DFT results

According to vdW-DF, paraelectric lithium niobate (R-3c) has a hole mass (harmonic mean over directions) of 1.843 m_e.